Calculated properties

Formula  Space group  Case  Functional  Remark  Effective mass of electrons [m0]
AlTaN₂O  P4mm  at 10 GPa  HLE17  doubtful  0.41